1. Co2PdBi (#139): r²SCAN+rVV10 computed band-gap energy 0.00 eV
2. In2TeS2 (#109): r²SCAN+rVV10 bulk modulus 20 GPa
3. KNbMoO6 (#76): HSE06 with spin-orbit coupling difference between the direct and fundamental band gaps (HSE06+SOC) 0.02 eV, spin–orbit lowering of the HSE06 gap Eg 0.03 eV
4. boron nitride (#194), temperature: 1600: PET-MAD corrected by r²SCAN, by classical dynamics at 300 K linear expansion coefficient α at room temperature from MD with a DFT-corrected force field 12.4 ppm/K
5. Fe9BeAl17 (#107): r²SCAN bulk modulus 122 GPa
6. BaCu2O3 (#141): r²SCAN total magnetic moment per atom 0.00 μ_B/atom
7. CaMn2GeN4 (#14): r²SCAN maximum local moment m_max 3.55 μB, magnetisation μ0M 0.00 T, abs((N_↑ − N_↓)/(N_↑ + N_↓)) at EF 0.00 %, energy advantage of parallel spin alignment over the best alternative arrangement -185 meV per magnetic atom
8. Mg3MoO6 (#146): r²SCAN bulk modulus 150 GPa
9. CaYNiF7 (P21): r²SCAN+U maximum local moment m_max 1.75 μB, magnetisation μ0M 0.00 T, energy advantage of parallel spin alignment over the best alternative arrangement -13 meV per magnetic atom
10. K2Se2O7 (C2/c): HSE06 E_form -1.12 eV/atom
11. ZrCo3Ge3 (#65): r²SCAN mass per unit volume 8.48 g/cm^3, decomposition energy ΔEd (compound minus competing phases) 82 meV atom⁻¹, crystal binding energy relative to isolated atoms 4.78 eV/atom, total density of states (TDOS) at EF 0.45 per eV per atom
12. Sn2(PO4)F (#2), spin polarisation off: r²SCAN+rVV10 mass per unit volume 4.59 g/cm^3, crystal binding energy relative to isolated atoms 4.95 eV/atom
13. Lu3CuO5 (P-3c1): r²SCAN mass per unit volume 9.45 g/cm^3, decomposition energy ΔEd (compound minus competing phases) 121 meV atom⁻¹, crystal binding energy relative to isolated atoms 6.64 eV/atom
14. Fe2Ni (I4/mmm): r²SCAN total magnetic moment per atom 2.09 μ_B/atom
15. Mn3CSb (R-3m): r²SCAN rigidity modulus 57 GPa, Young's modulus (Y) 139 GPa
16. W7Se10S12 (#1): r²SCAN+rVV10 bulk modulus 31 GPa